r2SCAN+rVV10//rev-vdW-DF2 run on the reaction POF3* → PF3* + O* on Rh(211) (remark: not checked against measurements; the slab's lower magnetic state isn't used) finished: reaction energy (each species adsorbed separately) = -0.47 eV
rev-vdW-DF2 run on N2/CoSi2(110) with mixed Co/Si termination (remark: this method missed its lab check on binding energies) finished: harmonic free energy of adsorption at 10 Pa (200 °C) = 0.45 eV, harmonic free energy of adsorption at 10 Pa (300 °C) = 0.68 eV, harmonic free energy of adsorption at 10 Pa (400 °C) = 0.90 eV